Simulation summary

1. MnNi2 in #141, (001) facet, film thickness 10.8 Å: r²SCAN magnetic moment 1.71 μB/atom
2. ZrMo2O8 in #12, Sc replacing Zr (Sc_Zr), 1 out of 4: r²SCAN+rVV10 (remark: doubtful: the cells may differ in a second way, such as a distortion that only some of them made, so their differences needn't come from the stated change) lattice constant a 10.25 Å, lattice constant b 5.865 Å, lattice constant c 5.597 Å, change in volume per atom 7.053 %
3. CuO in P42/mmc, Pb substituting for Cu, 1 in 16: LDA+U+SOC density of states within about 0.4 eV of the Fermi level 0.487 states/eV per atom
4. Ir2Co in #139, (110) facet, film thickness 9.4 Å: PBEsol+DMFT largest lasting moment of a d shell in the paramagnet 0.988 μB, largest instantaneous moment of a d shell 1.717 μB, mass enhancement of the quasiparticles 1.709
5. Sc8AsPS4 in #38: BEEF-vdW (remark: doubtful: it includes the strain energy of another functional's geometry) formation energy -1.51 eV/atom
6. Tl4SiS4 in #9, Hg replacing Tl (Hg_Tl) (site 1 of 4), 1 out of 16: r²SCAN+rVV10 (remark: doubtful: it includes the strain energy of another functional's geometry) substitution energy 1.40 eV
7. Ti5Si3 in I4/mcm: r²SCAN density of states within about 0.4 eV of the Fermi level 1.000 states/eV per atom
8. Ba2PtGa in #160, neutral missing Pt atom (v_Pt), 28-atom cell, μi = μi(pure element): HSE (remark: doubtful: it includes the strain energy of another functional's geometry) formation energy 2.46 eV
9. MgCd2Se3 in #164, (10-10) facet, film thickness 13.7 Å: DFT-LDA electron affinity 5.41 eV
10. UBC in #63, (100) facet, film thickness 7.2 Å: HSE computed band gap 0.00 eV
11. Sc6PtBi2 in P31m, neutral Bi vacancy, 27-atom cell: r²SCAN+SOC density of states within about 0.4 eV of the Fermi level 1.122 states/eV per atom
12. SrTeF6 in #12: HSE computed band gap 5.68 eV
13. ZrIrCo in Imma: GGA-PBEsol density of states within about 0.4 eV of the Fermi level 1.153 states/eV per atom
14. Mg3ZnSn2O8 in #44, neutral Mg self-interstitial (Mg_i), 28-atom cell, μi = μi(pure element): r²SCAN+D3(BJ)-ATM formation energy 2.06 eV
15. Lu4SiCCl4 in #10: HSE06+D3(BJ) (remark: doubtful: it includes the strain energy of another functional's geometry) energy of mixing from Lu2CCl2 and Lu2SiCl2 in the R-3m structure 57.57 meV/atom
16. Ti3Pt5Ag4 in #8: GGA-PBEsol density 13.64 g/cm³, mean distance to the nearest neighbour 2.609 Å, lattice constant a 8.021 Å, lattice constant b 7.817 Å, lattice constant c 6.378 Å, β of the conventional cell 109.3 °
17. VSn2Se6 in #12, ultrathin sheet, 1L: rev-vdW-DF2 work function 5.74 eV
18. ZrAuCu4 in #216, neutral missing Au atom (v_Au), 24-atom simulation cell: HSEsol density of states within about 0.4 eV of the Fermi level 0.373 states/eV per atom
19. Cs2NaLaBr4Cl2 in #139: SevenNet-l3i5+D3(BJ) (machine-learned potential) volume 36.6 Å³/atom
20. MgCu2Zn4 in #139, (101) facet, film thickness 7.7 Å: r²SCAN surface energy 1.29 J/m2
21. D024 TiPd3, As replacing Ti (As_Ti) (site 2 of 2), 8.33% As substitution: HSE (remark: doubtful: the average over energy may be far from the value at the Fermi level itself, and can even change the other way) density of states within about 0.4 eV of the Fermi level 0.252 states/eV per atom
22. Chevrel phase CeMo6S8, Cr replacing Mo (Cr_Mo), 1 out of 12: GGA-PBEsol lattice constant a 8.918 Å, lattice constant c 11.32 Å, mean distance from the doped site to its 9 nearest neighbours 2.489 Å, change in volume per atom -1.084 %
23. ScZr3Ru4 in #166: GGA-PBEsol (remark: without LO-TO splitting) highest zone-center phonon 258 cm-1
24. WMo2Ge6 in Immm, (010) surface, 4.1 Å film: HSE computed band gap 0.00 eV